First-principles data

Compound; Case; Functional; Remark; Surface excess energy per unit area, averaged over the top and bottom surfaces and referenced to the crystal and free NH₃ and H₂O at 0 K [J/m2]; Energy with respect to the bulk monoclinic (P21/c) phase and isolated NH₃ and H₂O molecules at 0 K [meV per cation]
unsupported (001) nanosheet comprising 6 cationic layers of orthorhombic Pca21-Hf₀.₅Zr₀.₅O₂; polar axis c, Hf and Zr in alternate planes, with 1 × (O replaced by NH) on each face per 26 Å² cell, faces named by its polarization as cut; PBEsol on r2SCAN+rVV10 geometries; "not checked against measurements; the film left that phase as it relaxed, and what it became depends on the search"; 2.071; 625.6